First-principles data

Within transition-state theory on r²SCAN+rVV10, the ligand transfer F* + CH3COOH → CH3COO* + HF, which hands CH3COO to a top Si atom (originally bonded to 3 O and 1 F) on α-cristobalite SiO2(101) with 4.9 F per nm² (1.63 nm² cell) (remark: this method missed its lab check on barriers) is found to have a log10 of the reaction rate per free site (s⁻¹) from the gas at 1 Torr and 150 °C of -5.0, a log10 of the reaction rate per free site (s⁻¹) from the gas at 1 Torr and 250 °C of -4.0, a log10 of the reaction rate per free site (s⁻¹) from the gas at 1 Torr and 350 °C of -3.3, a log10 of the surface reaction rate constant in s⁻¹ at 150 °C, from the adsorbed state of 0.8, a log10 of the surface reaction rate constant in s⁻¹ at 250 °C, from the adsorbed state of 2.9 and a log10 of the surface reaction rate constant in s⁻¹ at 350 °C, from the adsorbed state of 4.2. Within transition-state theory on rev-vdW-DF2//r²SCAN+rVV10, the etch step CF4(g) → CF3 (on 1 Ag) + F (on 3 Ag) (CF4 breaking its C-F bond) on Ag(111) at zero adsorbate coverage (1.15 nm^2 surface supercell) (remark: not checked against measurements) is found to have a log10 of the reaction rate per free site (s⁻¹) from the gas at 1 Torr and 25 °C of -26.7, a log10 of the reaction rate per free site (s⁻¹) from the gas at 1 Torr and 250 °C of -13.3, a log10 of the reaction rate per free site (s⁻¹) from the gas at 1 Torr and 600 °C of -6.0 and a log10 of the surface reaction rate constant in s⁻¹ at 25 °C, from the adsorbed state of -18.3. The etch step CF4(g) → CF3 (on 1 Si) + F (on 1 Si), with the surface's Si-Si parted (CF4 breaking its C-F bond) on bare Si(111), with adatoms and rest atoms (2×2) (1.54 nm² cell) was studied in transition-state theory on RPBE//r²SCAN+rVV10 (remark: not checked against measurements; a spin crossing wasn't calculated), where its log10 of the reaction rate per free site (s⁻¹) from the gas at 1 Torr and 25 °C equals -25.9, its log10 of the reaction rate per free site (s⁻¹) from the gas at 1 Torr and 250 °C equals -13.4 and its log10 of the reaction rate per free site (s⁻¹) from the gas at 1 Torr and 600 °C equals -6.5. The etch step (*N)3Si(NH2) + HCl(g) → (*N)3SiCl + NH3(g) (HCl replacing NH2) on β-Si3N4(10-10) slab capped with 4.5 NH2/nm² and 4.5 NH/nm² (supercell cross-section 1.32 nm²) was studied in transition-state theory on RPBE//r²SCAN+rVV10 (remark: r2SCAN+rVV10 missed its lab check on barriers; a higher saddle may lie on the way; a lower path may exist; the saddle covers only a later part of the step), where its log10 of the reaction rate per free site in s⁻¹ from the gas phase at 1 Torr and 600 °C equals -1.5. The reaction H2(g) + CH3* → H* + CH4(g) (exchange with a surface group; the molecule's H atom bonds to the surface group's C atom, and the rest of the molecule stays on the surface) at a surface Ga atom at the trench's edge on otherwise clean GaAs(001)-β2(2×4) (a neighbouring As bears H, 2.55 nm² cell) was studied in transition-state theory on r²SCAN+rVV10 (remark: not checked against measurements), where its log10 of the reaction rate per free site in s⁻¹ from the gas at 1 Torr and 400 °C equals -7.0, its log10 of the reaction rate per free site in s⁻¹ from the gas at 1 Torr and 550 °C equals -5.1 and its log10 of the reaction rate per free site in s⁻¹ from the gas at 1 Torr and 700 °C equals -3.8. The etch step Br2(g) → Br (held as an anion, near the surface but with no covalent bond to it) + Br (on the site's own Ge and its neighbour Ge), with the surface's Ge-Ge parted (the first reaction of Br2 near the Ge-Ge back bond of (*Ge)(*GeH)2GeBr) on Ge(110) covered by 1 ML H (one per top Ge atom) (1.36 nm^2 surface supercell) was studied in transition-state theory on RPBE//r²SCAN+rVV10 (remark: r2SCAN+rVV10 missed its lab check on barriers; a lower path may exist; another bond may react more easily), where its log10 of the reaction rate per free site (s⁻¹) from the gas at 1 Torr and 25 °C equals -14.5, its log10 of the reaction rate per free site (s⁻¹) from the gas at 1 Torr and 250 °C equals -7.4 and its log10 of the reaction rate per free site (s⁻¹) from the gas at 1 Torr and 600 °C equals -3.5. Within transition-state theory on HSE06-D3(BJ)//r²SCAN+rVV10, the reaction PH3(g) → PH2* + H* (dissociative adsorption; PH2 goes to the Ga atom and H to the Sb atom) at two bonded surface atoms (bare Ga and bare Sb) on clean GaAs(110) surface (periodic surface cell, 1.35 nm²) (remark: r2SCAN+rVV10 missed its lab check on barriers) is found to have a log10 of the reaction rate per free site in s⁻¹ from the gas at 1 Torr and 400 °C of -1.7, a log10 of the reaction rate per free site in s⁻¹ from the gas at 1 Torr and 550 °C of -0.8, a log10 of the reaction rate per free site in s⁻¹ from the gas at 1 Torr and 700 °C of -0.2, a log10 of the surface reaction rate constant in s⁻¹, starting from the adsorbed state, at 400 °C of 1.9, a log10 of the surface reaction rate constant in s⁻¹, starting from the adsorbed state, at 550 °C of 3.9 and a log10 of the surface reaction rate constant in s⁻¹, starting from the adsorbed state, at 700 °C of 5.3. The reaction O-InMe2* + O3 → O-InMe(CH2-OOOH)* (oxidant's insertion; following O-H* + InMe3 → O-InMe2* + CH4; the grafted In is bonded to one O and one OH of the surface) on hydroxylated bixbyite In2O3(111), with 3.4 bridging OH per nm² (1.78 nm² cell) was studied in transition-state theory on HSE06-D3(BJ)//r²SCAN+rVV10 (remark: not checked against measurements; a higher saddle may lie on the way; a lower path may exist; one determinant describes ozone poorly), where its log10 of the reaction rate per free site in s⁻¹ from the gas at 1 Torr and 100 °C equals -2.0, its log10 of the reaction rate per free site in s⁻¹ from the gas at 1 Torr and 200 °C equals -1.3, its log10 of the reaction rate per free site in s⁻¹ from the gas at 1 Torr and 300 °C equals -0.8, its log10 of the reaction rate per free site in s⁻¹ from the gas at 1 Torr and 400 °C equals -0.3, its log10 of the surface reaction rate constant in s⁻¹, starting from the adsorbed state, at 100 °C equals 2.5 and its log10 of the surface reaction rate constant in s⁻¹, starting from the adsorbed state, at 200 °C equals 4.8. The reaction H2O → OH* + H* (dissociative adsorption) on unpassivated InP(110) surface (periodic surface cell, 1.47 nm²) was studied in transition-state theory on rev-vdW-DF2//r²SCAN+rVV10 (remark: r2SCAN+rVV10 missed its lab check on barriers), where its log10 of the reaction rate per free site in s⁻¹ from the gas at 1 Torr and 100 °C equals -3.3, its log10 of the reaction rate per free site in s⁻¹ from the gas at 1 Torr and 200 °C equals -2.1, its log10 of the reaction rate per free site in s⁻¹ from the gas at 1 Torr and 300 °C equals -1.4, its log10 of the reaction rate per free site in s⁻¹ from the gas at 1 Torr and 400 °C equals -0.8, its log10 of the surface reaction rate constant in s⁻¹, starting from the adsorbed state, at 100 °C equals -3.2 and its log10 of the surface reaction rate constant in s⁻¹, starting from the adsorbed state, at 200 °C equals 0.1. Within transition-state theory on HSE06-D3(BJ)//r²SCAN+rVV10, the etch step (*C)2(*CH)CH + HCl(g) → (*C)2(*CH)CCl + H2(g) (HCl replacing H) on diamond(100)-(2×1) with 1 H per dimer carbon (2 per dimer) (supercell cross-section 1.01 nm²) (remark: r2SCAN+rVV10 missed its lab check on barriers) is found to have a log10 of the reaction rate per free site in s⁻¹ from the gas phase at 1 Torr and 25 °C of -49.9, a log10 of the reaction rate per free site in s⁻¹ from the gas phase at 1 Torr and 250 °C of -26.6, a log10 of the reaction rate per free site in s⁻¹ from the gas phase at 1 Torr and 600 °C of -13.9, a log10 k (k in s⁻¹, reaction from the adsorbed state, 25 °C) of -44.0 and a log10 k (k in s⁻¹, reaction from the adsorbed state, 250 °C) of -19.8. Within transition-state theory on HSE06-D3(BJ)//r²SCAN+rVV10 with a ωB97M-V cluster correction, the etch step (*Si)2(*SiCl)GeCl + HCl(g) → (*Si)(*SiCl)GeCl2 + *SiH (HCl breaking the Ge-Si back bond) on dimerized Si0.5Ge0.5(100)-(2×1) with all dimer atoms singly capped by chlorine (central Ge with r(Ge–Cl) = 2.16 Å and r(Ge–Si) = 2.40, 2.41, 2.46 Å before reaction, scissile bond 2.41 Å, A_cell = 1.22 nm²) (remark: r2SCAN+rVV10 missed its lab check on barriers; a lower path may exist; one random arrangement of the alloy) is found to have a log10 of the reaction rate per free site in s⁻¹ from the gas phase at 1 Torr and 25 °C of -32.2, a log10 of the reaction rate per free site in s⁻¹ from the gas phase at 1 Torr and 250 °C of -17.1, a log10 of the reaction rate per free site in s⁻¹ from the gas phase at 1 Torr and 600 °C of -8.9 and a log10 k (k in s⁻¹, reaction from the adsorbed state, 25 °C) of -25.6. Within transition-state theory on rev-vdW-DF2//r²SCAN+rVV10, the reaction AsH3(g) + CH3* → AsH2* + CH4(g) (exchange with a surface group; the molecule's H atom bonds to the surface group's C atom, and the rest of the molecule stays on the surface) at a surface In atom at the trench's edge on β2(2×4) reconstruction of otherwise bare InAs(001) (H adsorbed on a neighbouring As atom, 2.96 nm² slab cell) (remark: not checked against measurements) is found to have a log10 of the reaction rate per free site in s⁻¹ from the gas at 1 Torr and 400 °C of -2.6, a log10 of the reaction rate per free site in s⁻¹ from the gas at 1 Torr and 550 °C of -1.8, a log10 of the reaction rate per free site in s⁻¹ from the gas at 1 Torr and 700 °C of -1.1, a log10 of the surface reaction rate constant in s⁻¹, starting from the adsorbed state, at 400 °C of 4.9, a log10 of the surface reaction rate constant in s⁻¹, starting from the adsorbed state, at 550 °C of 6.1 and a log10 of the surface reaction rate constant in s⁻¹, starting from the adsorbed state, at 700 °C of 7.0. The etch step (*C)3Si• + BCl3(g) → (*C)3SiCl + BCl2(g) (the dangling bond taking Cl from BCl3) on 4H-SiC(0001) surface with each topmost Si atom terminated by one H atom (supercell cross-section 0.98 nm²) was studied in transition-state theory on rev-vdW-DF2//r²SCAN+rVV10 (remark: r2SCAN+rVV10 missed its lab check on barriers; on the hexagonally stacked one of this polytype's two terraces; semilocal DFT tends to lower or remove radicals' barriers), where its log10 of the reaction rate per free site in s⁻¹ from the gas phase at 1 Torr and 25 °C equals -2.8, its log10 of the reaction rate per free site in s⁻¹ from the gas phase at 1 Torr and 250 °C equals -0.7, its log10 of the reaction rate per free site in s⁻¹ from the gas phase at 1 Torr and 600 °C equals 0.6, its log10 k (k in s⁻¹, reaction from the adsorbed state, 25 °C) equals 3.4, its log10 k (k in s⁻¹, reaction from the adsorbed state, 250 °C) equals 7.2 and its log10 k (k in s⁻¹, reaction from the adsorbed state, 600 °C) equals 9.3. The reaction H2O → OH* + H* (dissociative adsorption) on bare monoclinic WO3(001) (1.08 nm² cell) was studied in transition-state theory on HSE06-D3(BJ)//r²SCAN+rVV10 (remark: r2SCAN+rVV10 missed its lab check on barriers), where its log10 of the reaction rate per free site in s⁻¹ from the gas at 1 Torr and 200 °C equals -1.1, its log10 of the reaction rate per free site in s⁻¹ from the gas at 1 Torr and 300 °C equals -0.7, its log10 of the reaction rate per free site in s⁻¹ from the gas at 1 Torr and 400 °C equals -0.3, its log10 of the surface reaction rate constant in s⁻¹, starting from the adsorbed state, at 100 °C equals -3.1, its log10 of the surface reaction rate constant in s⁻¹, starting from the adsorbed state, at 200 °C equals 0.2 and its log10 of the surface reaction rate constant in s⁻¹, starting from the adsorbed state, at 300 °C equals 2.4. The reaction SiH2Cl2(g) → SiH2Cl* + Cl* (dissociative adsorption; SiH2Cl goes to the Ga adatom and Cl to the Ga rest atom) at an adatom and the nearest rest atom (bare Ga and bare Ga) on GaN (0001) surface, 2×2, Ga adatoms, otherwise adsorbate-free (periodic surface cell, 1.05 nm²) was studied in transition-state theory on RPBE//r²SCAN+rVV10 (remark: r2SCAN+rVV10 missed its lab check on barriers), where its log10 of the reaction rate per free site in s⁻¹ from the gas at 1 Torr and 700 °C equals -1.7, its log10 of the reaction rate per free site in s⁻¹ from the gas at 1 Torr and 900 °C equals -1.1 and its log10 of the reaction rate per free site in s⁻¹ from the gas at 1 Torr and 1100 °C equals -0.7. Within transition-state theory on RPBE//r²SCAN+rVV10, the reaction O-H* + SiCl4 → O-SiCl3* + HCl (first ligand exchange) on chlorinated α-Al2O3(0001) (terminal Cl density 5.1 nm⁻², bridging OH density 5.1 nm⁻²) (slab area 1.37 nm² per cell) (remark: r2SCAN+rVV10 missed its lab check on barriers) is found to have a log10 of the reaction rate per free site (s⁻¹) from the gas phase at 1 Torr and 100 °C of -57.9, a log10 of the reaction rate per free site (s⁻¹) from the gas phase at 1 Torr and 200 °C of -45.6, a log10 of the reaction rate per free site (s⁻¹) from the gas phase at 1 Torr and 300 °C of -37.5 and a log10 of the reaction rate per free site (s⁻¹) from the gas phase at 1 Torr and 400 °C of -31.8.